Computed values

Task: estimate the PW6B95-D3(BJ)//ωB97X-D3(BJ) result for the gas-phase protolysis PtCl2(CO)2 + HI → PtClI(CO)2 + HCl (remark: the same calculation in ωB97M-V missed its lab check on activation energies).
Answer: singlet TS enthalpy relative to isolated reactants (T = 298 K) 48.8 kJ mol⁻¹

Q: What does LAK on r2SCAN geometries give for an O atom (bonded to 1 In, 1 Ga and 1 Zn at 1.78 to 2.08 Å) in In-Ga-Zn oxide (amorphous, 1:3:6 metal atomic ratio) (defect-free quenched configuration #2) (remark: such values missed their lab check; a learned potential made the glass)?
A: The oxygen-17 quadrupolar coupling C_Q is 4.91 MHz.